Formula; System; Functional; Remark; Result
amorphous Al₂O₃ surface with an OH density of 7.2 nm⁻²; full inhibitor layer of butanal (bound by butanal → C4H8O*), 4.5 molecules per nm² in a 1.11 nm² surface cell; r2SCAN+rVV10; "one patch of a glass that a learned potential made; some protons have moved; the slab has a lower form; this layer may not form"; "fraction of the surface covered by the molecules' van der Waals spheres 0.92; diameter of the widest opening 1.2 Å; mean height of the molecules' top atoms above the surface 4.8 Å"
GaAs (gallium(III) arsenide); C replacing Ga, q = -1, n_def = 1 × 10²⁰ cm⁻³, no scattering by free carriers; PBEsol (partly with r2SCAN force constants) + T-matrix and Boltzmann transport; "the same calculation in r2SCAN missed its lab check on dopants that give free carriers; from a small supercell, whose images affect the defect strongly; the force constants are rough"; lattice thermal conductivity at 300 K (with only the defect's mass change) 31.0 W/(m K)